When the (010) surface of ZrSnTe4 (Cmc21) is calculated with r²SCAN, the surface energy per unit area is 0.05 J m⁻². When a (100)-oriented surface of tetragonal Hg2SnSiAs4 (I-4, tetragonal) is calculated with r²SCAN+rVV10, the surface energy per unit area is 0.72 J m⁻².